Computed values

According to r²SCAN+rVV10, In₄Mg₃(171) surface in No. 65 has a surface energy per unit area of 0.6 J/m².

According to r²SCANh, Zn₂₃CuO₂₄ in No. 65 has a density of 7.01 g cm⁻³ and an energy above the lowest-energy combination of other phases of 105 meV/atom.

According to r²SCAN+rVV10, OsSbS in Fdd2 has a magnetization M of 0.0 Bohr magnetons per atom.

At the r2SCAN meta-GGA level, Zr₈O₂N₇(0001) surface in No. 164 shows a WF of 4.4 eV.

According to r2SCAN meta-GGA, the (10-10) surface of NbPd3 in P63/mmc has a WF of 4.8 eV.

At the r2SCAN meta-GGA level, Bi₁₀As₁₄O₃₅ in No. 1 shows a magnetization M of 0.0 Bohr magnetons per atom.

At the r2SCAN meta-GGA level, Al₅Co₄Li₃ in No. 123 shows an elastic shear modulus of 50 GPa and a Young's modulus of 118 GPa.

At the r2SCAN meta-GGA level, PtPdFe₂ in No. 123 shows a magnetization M of 1.8 Bohr magnetons per atom.